Within DFT-PBEsol, MoPt2Ni in P4/mmm, #123 is found to have a density of states within about 0.2 eV of the Fermi level of 1.046 states/eV per atom, a mean Fermi velocity of 3.985 10⁵ m/s, a Poisson's ratio (Hill average) of 0.288, a longitudinal speed of sound in a polycrystal of 5.274 km/s, a transverse speed of sound in a polycrystal of 2.876 km/s and an elastic Debye temperature of 397.8 K. Within DFT (r2SCAN), Y2VFeO2Se4 in C2/m, #12 (remark: doubtful: the cell isn't fully relaxed) is found to have a net magnetic moment of 0.50 μB/atom. Ba3Mg2 in P-3m1, #164 was studied in rSCAN (remark: doubtful: it includes the strain energy of another functional's geometry), where its formation energy equals 0.02 eV/atom. Within HSE12, Ta2V2WCr in P4mm, #99 is found to have a density of states within about 0.4 eV of the Fermi level of 0.770 states/eV per atom.